Within r2SCAN with HSE06 band edges, a substitutional cobalt impurity at the cadmium site in cadmium silicon phosphide chalcopyrite is found to have a zero-phonon line for hole capture in charge state -1 of 1.33 eV, a dFC (hole capture, initial charge state -1) of 0.20 eV, a mean phonon energy ħω for hole capture at q = -1 of 30 meV, a lower bound to the Huang-Rhys S factor for hole capture at a centre in charge state -1 of 6.7, a classical activation energy for non-radiative capture of a hole by the defect with charge -1 of 1.58 eV and an Eem (radiative h⁺ capture, initial charge -1) of 1.13 eV.

Chlorine in an interstitial position in anatase titanium dioxide was studied in r2SCAN with HSE06 band edges (remark: further charges may be stable), where its zero-phonon line for hole capture in charge state -1 equals 2.10 eV, its dFC (hole capture, initial charge state -1) equals 1.18 eV, its mean phonon energy ħω for hole capture at q = -1 equals 44 meV, its lower bound to the Huang-Rhys S factor for hole capture at a centre in charge state -1 equals 26.9, its classical activation energy for non-radiative capture of a hole by the defect with charge -1 equals 0.18 eV and its Eem (radiative h⁺ capture, initial charge -1) equals 0.92 eV.